Calculated properties

With RPBE//r²SCAN+rVV10, we obtain for the etch step (*O)3SiF + HF(g) + H2O(g) → (*O)2SiF2 + *OH + H2O(g) (HF breaking the Si-O back bond, with H2O as the proton's relay; biaxially strained by +2%) on OH-terminated SiO2(101) (α-cristobalite, single silanols, 4.9 OH nm⁻²) (cell area 1.70 nm²) (remark: not checked against measurements; a better way to the gas may need less) a desorption energy of the gaseous product of 0.36 eV.
Calculations on the reaction CH3* + H* → CH4(g) (recombinative desorption) at facing atoms of two dimer rows (Ge-CH3 and Ge-H) on Si(001)-(2×1), bare except at the reaction site (2.36 nm² supercell) with RPBE//r²SCAN+rVV10 (remark: not checked against measurements; a bare dimer is flat rather than buckled in some state; a state with two lone dangling bonds may have a lower, spin-polarized form; includes a rearrangement after desorption; its electronic state is in doubt) yield a desorption energy of the gaseous product of -0.96 eV.
Calculations on the reaction O-H* + AlMe3 → O-AlMe2* + CH4 (first ligand exchange) on Si(111), with one OH on each top Si atom (1.15 nm² cell) with HSE06-D3(BJ)//r²SCAN+rVV10 with a CCSD(T) cluster correction (remark: not checked against measurements; includes a rearrangement after desorption) yield a desorption energy of the gaseous product of -0.24 eV.
With r²SCAN+rVV10, we obtain for the etch step (*N)2(*NH)SiF + HF(g) + H2O(g) → (*N)(*NH)SiF2 + *NH + H2O(g) (HF breaking the Si-N back bond (to *N), with H2O as the proton's relay) on β-Si3N4(0001) with 6.0 × 10^14 cm⁻² NH2 and 6.0 × 10^14 cm⁻² NH (1.50 nm² supercell) (remark: not checked against measurements; a better way to the gas may need less) a desorption energy of the gaseous product of 0.48 eV.